DFT results

PBE0-D3(BJ) run on the gas-phase reaction [Zn(vinyl)Cl]2 → 2 Zn(vinyl)Cl (remark: not checked against measurements) finished: heat of dissociation at 298 K = 75.1 kJ mol⁻¹, ΔS of reaction at T = 298 K and p = 1 bar = 164 J/(mol K)